Computed values

BaSbO2I (#63) | r2SCAN+SOC | valence-band spin splitting Δv 0.00 meV | spin-splitting coefficient αVB 0.00 eV Å | SOC-induced conduction-band spin splitting 0.00 meV | linear spin-splitting coefficient of the conduction band 0.00 eV Å
MgZn(SO4)2 (#14) | r2SCAN+SOC | valence-band spin splitting Δv 0.00 meV | spin-splitting coefficient αVB 0.00 eV Å | SOC-induced conduction-band spin splitting 0.00 meV | linear spin-splitting coefficient of the conduction band 0.00 eV Å
C5H7BrO2Pd (#2) | r2SCAN+SOC | valence-band spin splitting Δv 0.00 meV | spin-splitting coefficient αVB 0.00 eV Å | SOC-induced conduction-band spin splitting 0.00 meV | linear spin-splitting coefficient of the conduction band 0.00 eV Å
tetrafluorobenzene (C6H2F4) (#14) | r2SCAN+SOC | valence-band spin splitting Δv 0.00 meV | spin-splitting coefficient αVB 0.00 eV Å | SOC-induced conduction-band spin splitting 0.00 meV | linear spin-splitting coefficient of the conduction band 0.00 eV Å
K3Ca2HgF9 (#164) | r2SCAN+SOC | valence-band spin splitting Δv 0.00 meV | spin-splitting coefficient αVB 0.00 eV Å | SOC-induced conduction-band spin splitting 0.00 meV | linear spin-splitting coefficient of the conduction band 0.00 eV Å
guanine (C5H5N5O) (#14) | r2SCAN+SOC | valence-band spin splitting Δv 0.00 meV | spin-splitting coefficient αVB 0.00 eV Å | SOC-induced conduction-band spin splitting 0.00 meV | linear spin-splitting coefficient of the conduction band 0.00 eV Å
Ge3Ir2Te3 (R-3) | r2SCAN+SOC | valence-band spin splitting Δv 0.00 meV | spin-splitting coefficient αVB 0.00 eV Å | SOC-induced conduction-band spin splitting 0.00 meV | linear spin-splitting coefficient of the conduction band 0.00 eV Å
dibismuth tetroxide (BiO2) (#15) | r2SCAN+SOC | valence-band spin splitting Δv 0.00 meV | spin-splitting coefficient αVB 0.00 eV Å | SOC-induced conduction-band spin splitting 0.00 meV | linear spin-splitting coefficient of the conduction band 0.00 eV Å
PbCd6O8 (Fm-3m) | r2SCAN+SOC | valence-band spin splitting Δv 0.00 meV | spin-splitting coefficient αVB 0.00 eV Å | SOC-induced conduction-band spin splitting 0.00 meV | linear spin-splitting coefficient of the conduction band 0.00 eV Å
C11H12O5S (#2) | r2SCAN+SOC | valence-band spin splitting Δv 0.00 meV | spin-splitting coefficient αVB 0.00 eV Å | SOC-induced conduction-band spin splitting 0.00 meV | linear spin-splitting coefficient of the conduction band 0.00 eV Å
double half-Heusler Ti2FeNiSb2 | r2SCAN+SOC | valence-band spin splitting Δv 0.00 meV | SOC-induced conduction-band spin splitting 0.00 meV
C14H8N2 (#15) | r2SCAN+SOC | valence-band spin splitting Δv 0.00 meV | spin-splitting coefficient αVB 0.00 eV Å | SOC-induced conduction-band spin splitting 0.00 meV | linear spin-splitting coefficient of the conduction band 0.00 eV Å
BaSrZnP2 (#36) | r2SCAN+SOC | valence-band spin splitting Δv 0.00 meV | spin-splitting coefficient αVB 0.09 eV Å | SOC-induced conduction-band spin splitting 0.00 meV
YPd2F11 (#140) | r2SCAN+SOC | valence-band spin splitting Δv 0.00 meV | spin-splitting coefficient αVB 0.00 eV Å | SOC-induced conduction-band spin splitting 0.00 meV | linear spin-splitting coefficient of the conduction band 0.00 eV Å
C10H14Cl2N10O (#13) | r2SCAN+SOC | valence-band spin splitting Δv 0.00 meV | spin-splitting coefficient αVB 0.00 eV Å | SOC-induced conduction-band spin splitting 0.00 meV | linear spin-splitting coefficient of the conduction band 0.00 eV Å
ZnGeSe2 (P3m1) | r2SCAN+SOC | valence-band spin splitting Δv 110 meV | SOC-induced conduction-band spin splitting 0.00 meV | linear spin-splitting coefficient of the conduction band 0.13 eV Å
(NO)(SO3Cl) (P21/c) | r2SCAN+SOC | valence-band spin splitting Δv 0.00 meV | spin-splitting coefficient αVB 0.00 eV Å | SOC-induced conduction-band spin splitting 0.00 meV | linear spin-splitting coefficient of the conduction band 0.00 eV Å
C13H13ClN2O3 (#4) | r2SCAN+SOC | valence-band spin splitting Δv 0.00 meV | SOC-induced conduction-band spin splitting 0.00 meV
SrSi(AsO4)2 (#12) | r2SCAN+SOC | valence-band spin splitting Δv 0.00 meV | spin-splitting coefficient αVB 0.00 eV Å | SOC-induced conduction-band spin splitting 0.00 meV | linear spin-splitting coefficient of the conduction band 0.00 eV Å
Li2AcAlO4 (#121) | r2SCAN+SOC | valence-band spin splitting Δv 0.00 meV | SOC-induced conduction-band spin splitting 0.00 meV
Ti2FePtSb2 (#122) | r2SCAN+SOC | valence-band spin splitting Δv 0.00 meV | SOC-induced conduction-band spin splitting 0.00 meV
Ag2B2SeS3 (C2) | r2SCAN+SOC | valence-band spin splitting Δv 57 meV | spin-splitting coefficient αVB 0.46 eV Å | SOC-induced conduction-band spin splitting 0.00 meV | linear spin-splitting coefficient of the conduction band 0.10 eV Å
LaAgZnF6 (#102) | r2SCAN+SOC | valence-band spin splitting Δv 2 meV | SOC-induced conduction-band spin splitting 0.00 meV
Al4CON2 (#121) | r2SCAN+SOC | valence-band spin splitting Δv 0.00 meV | SOC-induced conduction-band spin splitting 0.00 meV
tripotassium orthovanadate (K3VO4) (#121) | r2SCAN+SOC | valence-band spin splitting Δv 0.00 meV | SOC-induced conduction-band spin splitting 0.00 meV
InPS4 (#112) | r2SCAN+SOC | valence-band spin splitting Δv 0.00 meV | SOC-induced conduction-band spin splitting 0.00 meV
Cs2PbCl2F2 (#139) | r2SCAN+SOC | valence-band spin splitting Δv 0.00 meV | spin-splitting coefficient αVB 0.00 eV Å | SOC-induced conduction-band spin splitting 0.00 meV | linear spin-splitting coefficient of the conduction band 0.00 eV Å
La2B4O9 (#2) | r2SCAN+SOC | valence-band spin splitting Δv 0.00 meV | spin-splitting coefficient αVB 0.00 eV Å | SOC-induced conduction-band spin splitting 0.00 meV | linear spin-splitting coefficient of the conduction band 0.00 eV Å
AlPS4 (P-1) | r2SCAN+SOC | valence-band spin splitting Δv 0.00 meV | spin-splitting coefficient αVB 0.00 eV Å | SOC-induced conduction-band spin splitting 0.00 meV | linear spin-splitting coefficient of the conduction band 0.00 eV Å
AgCuBr2 (#8) | r2SCAN+SOC | valence-band spin splitting Δv 0.00 meV | spin-splitting coefficient αVB 0.12 eV Å | SOC-induced conduction-band spin splitting 0.00 meV | linear spin-splitting coefficient of the conduction band 0.05 eV Å
CsSrAsCl6 (#149) | r2SCAN+SOC | valence-band spin splitting Δv 0.00 meV | SOC-induced conduction-band spin splitting 170 meV
cubic barium difluoride (#225) | r2SCAN+SOC | valence-band spin splitting Δv 0.00 meV | spin-splitting coefficient αVB 0.00 eV Å | SOC-induced conduction-band spin splitting 0.00 meV | linear spin-splitting coefficient of the conduction band 0.00 eV Å